Crystal	Space group	Functional	Net moment [μB/atom]
LuZrTaO6	Pmn21	r²SCAN	0.00